Calculated properties

[PBEsol+D3(BJ)] orthorhombic CsLiCu2Br4 (space group #23), -0.5% strain applied along the [100] axis: calculated band gap = 2.20 eV
[DFT-HSE06] hexagonal Ti4AuC2Sb (space group #187): calculated band gap = 0.00 eV
[DFT-HSE06] rock salt cadmium(II) selenide, -2.4% (110) biaxial strain (remark: doubtful): calculated band gap = 0.40 eV [lab value: unstrained CdSe (phase not stated): band gap 1.7 eV (bulk macrocrystals)]
[PBEsol+DMFT] stannite-type CuMn2InSe4 (space group I-42m), -1.5% biaxial strain in the (001) plane: calculated band gap = 1.04 eV
[TASK] Ca3Ta2O8 (space group C2/m), on the lattice of Ca3V2O8: calculated band gap = 6.27 eV
[DFT-HSE06] orthorhombic Ag2CdGeS2Se2 (space group #42), keeping the Ag2CdSnS2Se2 lattice: calculated band gap = 1.03 eV
[N12-SX] orthorhombic Mg2ZnO3 (space group #63): calculated band gap = 4.16 eV
[DFT-HSE06] hexagonal SrAgP (space group #194): calculated band gap = 0.88 eV
[DFT-HSE06] cubic MgPtPdAl (space group #216): calculated band gap = 0.00 eV
[DFT-r2SCAN] rhombohedral K2PbSe2O8 (space group #166), -2.4% (11-20) biaxial strain, out-of-plane dimension fixed: calculated band gap = 4.34 eV
[LMBJ] NbRhSi (space group F-43m): calculated band gap = 0.49 eV
[DD-PBE0] HgF2 (space group Pnma): calculated band gap = 3.55 eV